| Compound | Symmetry | Method | Result |
|---|---|---|---|
| TaSb₃O₈ | P1 | r²SCAN + spin-orbit coupling | spin splitting ΔEVB 3 meV; SOC-induced conduction-band spin splitting 0.00 meV; linear spin-splitting coefficient of the conduction band 0.10 eV Å |
| AuAlS₂ | C2/c | r²SCAN + spin-orbit coupling | spin splitting ΔEVB 0.00 meV; coefficient α of the SOC-induced valence-band spin splitting 0.00 eV Å; SOC-induced conduction-band spin splitting 0.00 meV; linear spin-splitting coefficient of the conduction band 0.00 eV Å |